dissociation step *CHCHC → *CHC + *CH on the (0001) facet of Ti5Si3 terminated by both Si and Ti
functional: rev-vdW-DF2
remark: the program warned about an electronic state
r‡(C–C), breaking bond: 1.91 Å
imaginary frequency of the transition state (magnitude, rigid slab): 290 cm⁻¹
net Bader charge of the adsorbate at the transition state: -2.65 e
ΔE_ZPE‡ for the forward reaction: -0.08 eV